We ran DFT (r2SCAN) on tetragonal CaYPd<sub>5</sub>Si<sub>2</sub> [#123] and found that its nearest neighbours (Si–Si) is 2.38 Å, its nearest neighbours (Pd–Si) is 2.39 Å, its nearest neighbours (Ca–Pd) is 2.94 Å, its nearest neighbours (Pd–Pd) is 2.94 Å and its nearest neighbours (Y–Pd) is 3.14 Å.
When orthorhombic Zr<sub>3</sub>PdPt<sub>2</sub>ZnAl<sub>2</sub> [#38] is calculated with DFT (r2SCAN), the absorption of a small sphere in water (400 to 700 nm) is 14 μm²/μm³ and the absorption of a small sphere in water (700 to 1350 nm) is 4.2 μm²/μm³.